Calculated properties

With DFT-HSE06, we obtain for the complex formed by a Si-on-C antisite defect and vanadium at the Si position in 4H-SiC (4H polytype, charge +2, spin 1/2, on the hexagonal site of C and the hexagonal site of Si, about Cs symmetry, nucleus: Si with 4 C at 1.86 to 1.93 Å and 1 V at 2.64 Å, 2.64 Å from the atom with the most spin) (remark: the isotropic part lacks core polarization) a weakest principal silicon-29 hyperfine coupling of -6.36 MHz, a median-magnitude eigenvalue of A(²⁹Si) of -7.23 MHz and a ²⁹Si A-tensor eigenvalue of greatest magnitude of -7.47 MHz.